Calculated properties

Compound & Symmetry & Case & Theory & Remark & Result \\
\hline
clean Mo(110) & - & C atom (in C8H10O2Ru; bonded to 3 H and C; one of 2 alike) of reacted tricarbonyl(2,3-dimethylbutadiene)ruthenium (split into C8H10O2Ru (on Mo) and CO (on Mo)), 0.89 nm⁻² coverage & PBEsol ΔSCF on r2SCAN+rVV10 geometries & not checked against measurements; other products may be lower; the hole is probably overscreened in this small cell; a charge-transfer final state, so the main line may lie higher & core-level C 1s binding-energy shift (relative to C bonded to 3 H and C in gaseous Ru(dmbd)(CO)3, after adding the adsorbate-free surface's work function) -1.16 eV \\
amorphous SiO2 with 4.1 OH per nm² & - & C atom (in C3H6O; bonded to 3 H and C; C-C 1.52 Å) of reacted acetone (inserted into a surface Si-O bond), coverage 0.69 per nm² & r2SCAN ΔSCF on r2SCAN+rVV10 geometries & not checked against measurements; one small patch, and a learned potential made the glass; the surface is metastable, as it has a lower form; other products may be lower & core-level C 1s binding-energy shift (relative to C bonded to 3 H and C in gaseous acetone) -0.35 eV; initial-state part of the C 1s shift (relative to C bonded to 3 H and C in gaseous acetone) 0.66 eV; final-state (screening) part of the C 1s shift (relative to C bonded to 3 H and C in gaseous acetone) -1.01 eV \\
bare TiN(100) & - & C atom (bonded to H, 2 C and Zr; one of 5 alike) of intact adsorbed ZrCp(NMe2)3, coverage 0.86 per nm² & r2SCAN ΔSCF on r2SCAN+rVV10 geometries & not checked against measurements; the hole is probably overscreened in this small cell; a charge-transfer final state, so the main line may lie higher & core-level C 1s binding-energy shift (relative to C bonded to H, 2 C and Zr in gaseous ZrCp(NMe2)3, after adding the adsorbate-free surface's work function) -1.70 eV; final-state (screening) part of the C 1s shift (relative to C bonded to H, 2 C and Zr in gaseous ZrCp(NMe2)3, after adding the adsorbate-free surface's work function) -1.89 eV \\
(2×2)-O_hcp/Ru(0001) at θ_O = 0.25 & - & C atom (in C6H6Mo; bonded to H, 2 C and Mo; one of 6 alike) of reacted Mo(C6H6)2 (split into C6H6Mo (on O and Ru) and C6H6 (with no bond to the surface)), 0.99 nm⁻² coverage & RPBE ΔSCF on r2SCAN+rVV10 geometries & not checked against measurements; other products may be lower & core-level C 1s binding-energy shift (relative to C bonded to H, 2 C and Mo in gaseous Mo(C6H6)2, after adding the adsorbate-free surface's work function) -0.33 eV \\
bare Si(100), with buckled dimers (p(2×2)) & - & C atom (in C2H5S; bonded to 3 H and C) of reacted EtSH (split into C2H5S (on Si) and H (on Si)), coverage 0.85 per nm² & HSE06 ΔSCF on r2SCAN+rVV10 geometries & not checked against measurements; other products may be lower & C 1s CLS (reference: C bonded to 3 H and C in gas-phase C2H5SH) -0.86 eV \\
clean Al(111) & - & C atom (bonded to H and 2 C; one of 5 alike) of intact adsorbed aniline, 0.91 nm⁻² coverage & RPBE ΔSCF on r2SCAN+rVV10 geometries & not checked against measurements & C 1s core-level shift relative to C bonded to H and 2 C in gas-phase aniline (heavy-atom neighbors at 1.39 and 1.39 Å), with the work function of the adsorbate-free surface added -1.26 eV \\
bare RuAl(110) & - & C atom (in C8H12Pt; bonded to H and 2 C, and to Ru of the surface; C-C 1.46 to 1.47 Å, C-surface Ru 2.16 Å) of reacted Pt(MeCp)Me3 (split into C8H12Pt (on Al and Ru), CH3 (on Al and Ru) and H (on Ru)), coverage 1.00 per nm² & r2SCAN ΔSCF on r2SCAN+rVV10 geometries & not checked against measurements; other products may be lower & core-level C 1s binding-energy shift (relative to C bonded to H, 2 C and Pt in gaseous Pt(MeCp)Me3, 1.43, 1.43 and 2.33 Å from its heavy neighbours, after adding the adsorbate-free surface's work function) -0.80 eV; initial-state part of the C 1s shift (relative to C bonded to H, 2 C and Pt in gaseous Pt(MeCp)Me3, 1.43, 1.43 and 2.33 Å from its heavy neighbours, after adding the adsorbate-free surface's work function) 1.84 eV; final-state (screening) part of the C 1s shift (relative to C bonded to H, 2 C and Pt in gaseous Pt(MeCp)Me3, 1.43, 1.43 and 2.33 Å from its heavy neighbours, after adding the adsorbate-free surface's work function) -2.64 eV \\
amorphous HfO2 with 6.7 OH per nm² & - & C atom (bonded to 2 H and 2 C) of intact adsorbed EtCOOH, coverage 0.84 per nm² & HSE06 ΔSCF on r2SCAN+rVV10 geometries & not checked against measurements; one small patch, and a learned potential made the glass & core-level C 1s binding-energy shift (relative to C bonded to 2 H and 2 C in gaseous EtCOOH) -0.84 eV \\
clean AlN(10-10) & - & C atom (in C2H7Si; bonded to 3 H and Si; one of 2 alike) of reacted SiHMe3 (split into C2H7Si (on Al and N) and CH3 (on Al)), 1.08 nm⁻² coverage & HSE06 ΔSCF on r2SCAN+rVV10 geometries & not checked against measurements; other products may be lower & core-level C 1s binding-energy shift (relative to C bonded to 3 H and Si in gaseous SiHMe3) -0.76 eV \\
C & Fd-3m & substitutional niobium impurity, charge +1, atom: C with 3 C at 1.53 Å and 1 Nb at 2.11 Å, 2.1 Å from the defect & PBEsol ΔSCF on r2SCAN geometries & such values missed their lab check & C 1s core-level binding energy shift from the defect-free crystal -0.78 eV \\
NiSi(010) (clean surface, Pnma indexing, b = shortest axis) & - & C atom (in C8H13Pt; bonded to 3 C and Pt) of reacted Pt(MeCp)Me3 (split into C8H13Pt (on Si) and CH3 (on Si)), 0.89 nm⁻² coverage & r2SCAN ΔSCF on r2SCAN+rVV10 geometries & not checked against measurements; the thin slab distorts; the surface is metastable, as it has a lower form; other products may be lower; a charge-transfer final state, so the main line may lie higher & core-level C 1s binding-energy shift (relative to C bonded to 3 C and Pt in gaseous Pt(MeCp)Me3, after adding the adsorbate-free surface's work function) -0.70 eV; final-state (screening) part of the C 1s shift (relative to C bonded to 3 C and Pt in gaseous Pt(MeCp)Me3, after adding the adsorbate-free surface's work function) -1.79 eV \\
bare Cu(111) & - & C atom (bonded to H, 2 C and Co; one of 5 alike) of intact adsorbed CoCp(CO)2, coverage 1.14 per nm² & PBEsol ΔSCF on r2SCAN+rVV10 geometries & not checked against measurements & core-level C 1s binding-energy shift (relative to C bonded to H, 2 C and Co in gaseous CoCp(CO)2, after adding the adsorbate-free surface's work function) -1.54 eV \\
OH-terminated amorphous Al$_2$O$_3$ (7.2 OH nm⁻²) & - & C atom (bonded to 2 H, C and Ga; one of 3 alike) of intact adsorbed GaEt3, 0.90 nm⁻² coverage & r2SCAN ΔSCF on r2SCAN+rVV10 geometries & not checked against measurements; one small patch, and a learned potential made the glass; the surface is metastable, as it has a lower form & core-level C 1s binding-energy shift (relative to C bonded to 2 H, C and Ga in gaseous GaEt3) -1.15 eV; initial-state part of the C 1s shift (relative to C bonded to 2 H, C and Ga in gaseous GaEt3) -0.38 eV; final-state (screening) part of the C 1s shift (relative to C bonded to 2 H, C and Ga in gaseous GaEt3) -0.77 eV \\
clean Ir(111) & - & C atom (in C8H13Pt; bonded to H and 2 C, and to Ir of the surface; one of 2 alike) of the adsorbed product of the step Pt(MeCp)Me3 → Pt(MeCp)Me2* + Me*, 0.98 nm⁻² coverage & PBEsol ΔSCF on r2SCAN+rVV10 geometries & not checked against measurements; the product may have lower forms & core-level C 1s binding-energy shift (relative to C bonded to H, 2 C and Pt in gaseous Pt(MeCp)Me3, 1.43, 1.43 and 2.33 Å from its heavy neighbours, after adding the adsorbate-free surface's work function) -0.64 eV \\
clean amorphous InGaZnO$_4$ surface & - & C atom (in CF; bonded to F, and to O and Ga of the surface) of reacted CF2 (split into CF (on Ga and O) and F (on Ga and Zn)), 0.86 nm⁻² coverage & HSE06 ΔSCF on r2SCAN+rVV10 geometries & not checked against measurements; one small patch, and a learned potential made the glass; other products may be lower; less sure, as electrons probably drifted into a level that the hole pulls down & C 1s BE shift from C with 2 bonded F neighbors in CF$_2$ vapor -2.78 eV \\